DFT-PBEsol gives cubic perovskite cesium trifluorostannate a Hill-averaged shear modulus GH of 17.84 GPa, an E_Hill of 47.63 GPa, an elastic stiffness c11 of 90.90 GPa, an elastic stiffness c12 of 26.54 GPa, an elastic stiffness c44 of 11.76 GPa and a Poisson's ratio (Hill) of 0.335.
DFT-r2SCAN gives tetragonal TiCo₂Ni (P4/mmm) (-0.8% equibiaxial strain in (100)) (remark: doubtful) a D(E) averaged from about 0.2 eV below to about 0.2 eV above EF of 0.617 states/eV per atom, an average electron speed at the Fermi level of 2.922 10⁵ m/s, a spin polarization near the Fermi level of -86.25 % and a highest spin moment of any atom of 1.234 Bohr magnetons.
DFT-PBEsol gives trigonal BaLi₂S₂ (P-3m1) a D_calc of 3.210 g/cm3, a mean nearest-neighbor separation of 2.573 Å, a length of lattice vector a of 4.260 Å, a lattice parameter c of 7.088 Å and a Li-site bond length averaged over the 4 nearest neighbours of 2.554 Å.
PBE+D3(BJ) predicts that Mo2S3Se (Pmn21) (-3% biaxial strain in the (010) plane) has a longest Mo bond length in the first coordination shell of 2.508 Å and an ε⊥ (normal to the (010) plane) of 1.127 %.
DFT-PBE gives orthorhombic Fe₃Co₂Mn (Cmmm) a cell volume per atom of 11 Å3/atom.
DFT-PBEsol predicts that rhombohedral Zn₂SnHfO₆ (R3) has an electron effective mass of 0.27 m₀.
DFT-PBEsol predicts that CoNi3Si4 (Pm) has a length of lattice vector a of 5.159 Å, a cell length b of 3.221 Å, a lattice parameter c of 5.640 Å, a D_calc of 6.155 g/cm3, a mean nearest-neighbor separation of 2.257 Å and a lattice parameter β (conventional cell) of 90.15 degrees.
EAM (force field) gives TiMo (Cmmm) (+2% uniaxial strain along [001]) (remark: doubtful: it relaxed to a cell whose proportions differ from the given one's by over 8%) a cell volume per atom of 17 Å3/atom.
DFT-r2SCAN predicts that cubic V₄GaSe₈ (F-43m) (fixed V₄GaS₈ cell) has a mean nearest-neighbor separation of 2.339 Å and an avg. 1NN shell distance (Se site) of 2.442 Å.
PET-MAD-S 1.6 (machine-learned potential) gives Tl2Y2S3O (Pm) (-1% biaxial strain in the (001) plane) a cell volume per atom of 24 Å3/atom.
PBE+rVV10L predicts that copper (+3% strain applied along the [111] axis) has an electronic density of states at the Fermi level N(EF) of 0.304 states/eV per atom, an average electron speed at the Fermi level of 10.87 10⁵ m/s, an energy difference ΔE with respect to the unstrained lattice of 5.987 meV/atom and an applied uniaxial stress (σ > 0 for tension) of 5.354 GPa.
rSCAN predicts that a nanosheet of SnPtTe₄ has a work function φ of 4.9 eV.